Computed values

Crystal	Symmetry	Functional	Bulk elastic modulus [GPa]
Y8C3O	R-3m	r2SCAN+rVV10	74